Computed values

| formula | space group | theory | result |
|---|---|---|---|
| FrAs₄O₆Cl | No. 191 | HSE | theoretical E_gap 4.7 eV |
| CeNi₂Zn | No. 194 | r²SCAN | μ_0M 0.035 T; spin polarisation P(E_F) 17 % |
| YTa₂Pd₉ | No. 123 | r²SCAN | μ_0M 0.048 T; spin polarisation P(E_F) 43 % |
| RbPu₂F₈ | No. 12 | r2SCAN+U | maximum ρλ over the transport axes 344 ×10⁻¹⁶ Ω m²; charge-current spin polarization P_j 100 % |